Calculated properties

Crystal & Space group & System & Method & Result & expt. \\
\hline
actinium neptunium oxide AcNpO$_{4}$ & C2/c, #15 & - & r2SCAN & mean atomic volume 15.7 Å3/atom & - \\
L10 CoPt & - & - & r2SCAN & rigidity modulus 98 GPa; Young's modulus 258 GPa & CoPt (phase not stated): Young's modulus = 196.13 GPa (tempered after quenching, partly ordered) \\
LiBe(CO$_{3}$)F & R3, #146 & - & DD-r2SCANH & theoretical bandgap 11.55 eV & - \\
NbMoAs & Pnma & - & PBE & mean atomic volume 16.3 Å3/atom & - \\
sodium thallium bismuth fluoride NaTl$_{2}$BiF$_{6}$ & C2/m, #12 & - & HSE06 & theoretical bandgap 5.20 eV & - \\
potassium copper zirconium telluride KCuZrTe$_{3}$ & Cmcm, #63 & - & r2SCAN & theoretical bandgap 0.00 eV & - \\
Nd2(OH)6·3H2O & Pmn21 & - & r2SCAN+rVV10 & mean atomic volume 8.9 Å3/atom & - \\
copper gold indium telluride CuAuIn$_{2}$Te$_{4}$ & P-42$_{1}$m, #113 & - & r2SCAN+rVV10 & net magnetization 0.00 Bohr magnetons per atom & - \\
ordered Rb$_{0.5}$Li$_{0.5}$AlSe$_{2}$ & Ima2, #46 & - & a learned potential, harmonic, on a structure that the potential relaxed and DFT didn't & lowest zone-center optical phonon frequency (MLIP, imaginary shown as negative) 29 cm⁻¹; maximum phonon frequency at Γ from a machine-learned interatomic potential (no NAC) 467 cm⁻¹; lowest phonon frequency at cell-doubling wavevectors from a machine-learning potential (negative if imaginary) 16 cm⁻¹; MLIP minimum phonon frequency ω$_{min}$ (negative if imaginary, otherwise 0) 0 cm⁻¹; phonon ω$_{max}$ (MLIP) 468 cm⁻¹; first moment of the normalised phonon DOS from a machine-learned potential 197 cm⁻¹ & - \\
cubic double perovskite Ba$_{2}$CaMoO$_{6}$ & - & - & G0W0 with the Bethe-Salpeter equation (from r2SCAN) & theoretical optical gap E$_{opt}$ from G_0W_0 plus the Bethe-Salpeter equation 2.96 eV; lowest direct exciton energy (G0W0+BSE) 3.01 eV; theoretical binding energy of the exciton associated with the optical gap 0.87 eV & - \\
SrAl2O(BO3)2 & R32 & - & r2SCAN & formation energy -3.06 eV atom⁻¹ & - \\
SrLuO(BO$_{3}$) & Pnma, #62 & - & r2SCAN & ρ 6.03 g/cm3; ΔE vs. competing phases 10 meV/atom; atomization energy per atom 6.71 eV atom⁻¹ & - \\
Cu$_{2}$SiSe$_{3}$ & Cc, #9 & - & HSEsol & theoretical E$_{g}$^dir 1.54 eV; ρ 5.34 g/cm3; ΔE vs. competing phases -22 meV/atom & density = 5.15 g/cm³ (β, monoclinic) \\
ordered AuI$_{0.5}$Br$_{0.5}$ & P-42$_{1}$m, #113 & - & r2SCAN+rVV10 & ρ 8.46 g/cm3; ΔE vs. competing phases 6 meV/atom; atomization energy per atom 2.71 eV atom⁻¹ & - \\
GdFeO3 & Pnma & - & PBE & max. atomic moment 6.79 μ_B; μ_0M_s 0.00 T; energetic preference for ferromagnetism over the lowest-lying alternative ordering -92 meV per magnetic atom & saturation magnetisation = 0.0094 T (orthoferrite, weak net moment) \\
manganese indium gallium oxide MnIn$_{2}$GaO$_{6}$ & R3m, #160 & - & r2SCAN & mean atomic volume 11.5 Å3/atom & - \\
strontium scandium hafnium nitride SrSc$_{4}$HfN$_{6}$ & P-3m1, #164 & - & r2SCAN & mean atomic volume 12.5 Å3/atom & - \\
barium cobalt oxide BaCo$_{2}$O$_{4}$ & C2, #5 & element: Co & PBEsol+U+V (U and V by linear response) & PBEsol+U+V band gap 2.91 eV & - \\
intermetallic ZrMnRh$_{2}$ & Fm-3m, #225 & spin-paired calculation & r2SCAN & formation energy 0.04 eV atom⁻¹ & - \\
intermetallic FePd$_{6}$Al & Fm-3m, #225 & - & r2SCAN & max. atomic moment 3.58 μ_B; μ_0M_s 0.00 T; magnitude of the spin polarization at the Fermi level 0.0 %; energetic preference for ferromagnetism over the lowest-lying alternative ordering -14.7 meV per magnetic atom & - \\
ZrSiS$_{4}$ & I-42m, #121 & - & optB86b-vdW & ρ 2.88 g/cm3; ΔE vs. competing phases 246 meV/atom & - \\
KMg(CO$_{3}$)(HCO$_{3}$) & P1, #1 & - & PBE0 & theoretical bandgap 6.72 eV & - \\
intermetallic AuCd & Fm-3m, #225 & - & r2SCAN & net magnetization 0.00 Bohr magnetons per atom & - \\
CaMn2Sb2 & I41md & - & r2SCAN & mean atomic volume 26.3 Å3/atom & - \\